Calculated properties

tetragonal Ga<sub>2</sub>NaKTe<sub>4</sub> (I422); rev-vdW-DF2; energy of formation -0.63 eV/atom